Crystal & Symmetry & Case & Theory & Remark & Result \\
\hline
KVCl6 & F-43m & (110) surface, 13.6 Å film & DFT-LDA & - & E_vac − E_CBM 6.48 eV \\
Co1 Ge1 Nb1(11-20) & P63mc, no. 186 & 6.0 Å thick & DFT-LDA & - & density of states within about 0.2 eV of the Fermi energy 1.027 states/eV per atom; spin polarisation near the Fermi level -18.04 %; largest single-site spin moment (m_max) 0.812 μB \\
Cd1 Sn2 Te3(100) & I4/mmm, no. 139 & 4.4 Å thick & WC & - & ionization potential 4.86 eV \\
Ag1 Pt6 Zr1 & P4/mmm, no. 123 & - & r2SCAN meta-GGA & - & density of states within about 0.4 eV of the Fermi energy 0.745 states/eV per atom \\
ordered HfAs0.5P0.5(11-20) & R3m, no. 160 & 5.5 Å thick & r2SCAN meta-GGA & - & workfunction 4.20 eV \\
O8 Sn3 Sr2 & C2/m, no. 12 & - & DFT (PBEsol) & - & CBM effective mass 0.35 mₑ \\
In3Ga2As2Sb3 & I-4m2 & (100) surface, 6.6 Å film & HSE06 hybrid DFT & doubtful: it includes the strain energy of another functional's geometry & surface energy 0.50 J/m2 \\
CdHg4ZnS6 & Cm & neutral Hg vacancy (site 1 of 2), 36-atom cell, from the pure elements & r2SCAN meta-GGA & - & formation enthalpy 2.80 eV \\
D022 TaAl3 & I4/mmm & - & DFT-LDA & - & density of states within about 0.4 eV of the Fermi energy 0.185 states/eV per atom \\
KUF6 & R-3 & (11-20) surface, 3.8 Å film & HISS & - & E_vac − E_CBM 3.75 eV \\
Al3 Ir1 Ru2 Sc3 & P-62m, no. 189 & - & r2SCAN meta-GGA & - & atomic volume 16.9 Å3/atom \\
RbGaF3 & P-1 & - & DFT (PBEsol) & - & E_f -2.55 eV per atom \\